Q: What does PBEsol give for a neutral Mg vacancy in Mg2Zn5Te7 (Imm2) (28-atom cell) (remark: doubtful)?
A: The net spin magnetization integrated over the cell is 0.144 μB and the maximum atom-resolved spin moment is 0.038 μB.

Task: estimate the SCAN+rVV10 result for Bi substituting for Se (site 3 of 4) in In8Te3Se4S (P3m1) (1 in 12) (remark: doubtful: the moment doesn't fit the electron count, so bands are partly filled on this k-mesh).
Answer: net spin magnetization integrated over the cell 0.555 μB and maximum atom-resolved spin moment 0.068 μB

Q: What does optPBE-vdW give for Ga on the Al site (GaAl) in AlF5Mn (Cmcm, No. 63) (on 1 of 6 sublattice sites)?
A: The net spin magnetization integrated over the cell is 30 μB and the maximum atom-resolved spin moment is 4.588 μB.

Q: What does LDA give for a neutral Rb vacancy in RbVBr3 (P63/mmc) (30-atom cell) (remark: doubtful: the moment doesn't fit the electron count, so bands are partly filled on this k-mesh)?
A: The net spin magnetization integrated over the cell is 14 μB and the maximum atom-resolved spin moment is 2.199 μB.

Q: What does LDA give for a neutral Ta vacancy in ScTaO4 (P2/m) (24-atom cell) (remark: doubtful: the cell, or its vacuum, may be too small for this result)?
A: The net spin magnetization integrated over the cell is 3 μB and the maximum atom-resolved spin moment is 0.914 μB.

Q: What does PBE0-1/3 give for Sn substituting for Al (site 1 of 3) in In5Al3As8 (R3m) (1 in 9) (remark: doubtful)?
A: The net spin magnetization integrated over the cell is 0.500 μB and the maximum atom-resolved spin moment is 0.045 μB.

Task: estimate the HSE06 result for Sc on the Zr site (ScZr) in Ba2O6RhZr (Fm-3m, No. 225) (on 1 of 4 sublattice sites).
Answer: net spin magnetization integrated over the cell 5 μB and maximum atom-resolved spin moment 1.004 μB

Task: estimate the LDA result for a neutral Al vacancy (site 2 of 2) in LiHAlPO5 (P-1) (36-atom cell).
Answer: net spin magnetization integrated over the cell 3 μB

Task: estimate the WC result for P on the Si site (PSi) in a sheet of silicon carbide (with 2.78% phosphorus).
Answer: net spin magnetization integrated over the cell 0.999 μB and maximum atom-resolved spin moment 0.164 μB

Q: What does PBEsol give for a neutral Zn vacancy defect (VZn) in CuO8P2Zn2 (P-1, No. 2) (26 atoms per supercell)?
A: The net spin magnetization integrated over the cell is 0.000 μB and the maximum atom-resolved spin moment is 0.000 μB.

Q: What does PBEsol+SOC give for N on the O site (NO) (site 2 of 3) in Hf2O9Pb3Sn (P3m1, No. 156) (on 1 of 18 sublattice sites)?
A: The net spin magnetization integrated over the cell is 1.003 μB, the maximum atom-resolved spin moment is 0.478 μB and the largest magnitude of the atomic orbital moment μL is 0.002 μB.

Task: estimate the HSE06 result for a neutral H vacancy defect (VH) in AsHSr (R3m, No. 160) (48 atoms per supercell) (remark: doubtful).
Answer: net spin magnetization integrated over the cell 0.500 μB and maximum atom-resolved spin moment 0.298 μB

Task: estimate the HSE06 result for a neutral Ti vacancy defect (VTi) in AlCoPtTi (R3m, No. 160) (32 atoms per supercell) (remark: doubtful).
Answer: net spin magnetization integrated over the cell 0.500 μB and maximum atom-resolved spin moment 1.872 μB

Task: estimate the HSEsol result for N on the C site (NC) in CCoY (P42/mmc, No. 131) (on 1 of 8 sublattice sites) (remark: doubtful).
Answer: net spin magnetization integrated over the cell 14.62 μB

Q: What does DD-PBE0 give for a neutral Rb vacancy in Rb2SiH5F (I4mm) (36-atom cell) (remark: doubtful)?
A: The net spin magnetization integrated over the cell is 0.500 μB and the maximum atom-resolved spin moment is 0.054 μB.

Q: What does r²SCAN give for Cr on the Ag site (CrAg) in chalcopyrite silver gallium telluride (on 1 of 8 sublattice sites)?
A: The net spin magnetization integrated over the cell is 4.998 μB and the maximum atom-resolved spin moment is 4.173 μB.

Q: What does rev-vdW-DF2 give for Br substituting for O in AgNCO (P21/m) (1 in 8) (remark: doubtful: the cell isn't fully relaxed)?
A: The net spin magnetization integrated over the cell is 0.980 μB and the maximum atom-resolved spin moment is 0.209 μB.

Q: What does PBEsol give for La substituting for V in VPd3 (Pm-3m) (1 in 8) (remark: doubtful)?
A: The net spin magnetization integrated over the cell is 8.059 μB.

Q: What does r²SCAN give for Sb on the Te site (SbTe) (4-fold site) in BaMgO7Te2 (Ama2, No. 40) (on 1 of 12 sublattice sites) (remark: doubtful: the cell isn't fully relaxed)?
A: The net spin magnetization integrated over the cell is 1 μB and the maximum atom-resolved spin moment is 0.154 μB.

Task: estimate the PBEsol result for Zn substituting for Ga in Fe4CoGa (P4/mmm) (1 in 4) (remark: doubtful).
Answer: net spin magnetization integrated over the cell 42.17 μB

Task: estimate the r²SCAN result for Se on the O site (SeO) (site 3 of 4) in Bi5Fe2O12 (P-1, No. 2) (on 1 of 24 sublattice sites) (remark: not the ground state).
Answer: net spin magnetization integrated over the cell 14 μB

Task: estimate the PBEsol result for a neutral P antisite on the In site (PIn) (site 2 of 3) in ordered In0.75Ga0.25P (I212121, No. 24) (32 atoms per supercell) (remark: doubtful).
Answer: net spin magnetization integrated over the cell 0.254 μB and maximum atom-resolved spin moment 0.032 μB

Task: estimate the PBEsol result for Tl on the Hg site (TlHg) in AgBHg2S4 (Pmn21, No. 31) (on 1 of 8 sublattice sites).
Answer: net spin magnetization integrated over the cell 0.926 μB and maximum atom-resolved spin moment 0.153 μB

Q: What does HSEsol give for a neutral La vacancy defect (VLa) in BaCu4FeLa4O13 (P4/m, No. 83) (46 atoms per supercell)?
A: The net spin magnetization integrated over the cell is 10 μB and the maximum atom-resolved spin moment is 3.902 μB.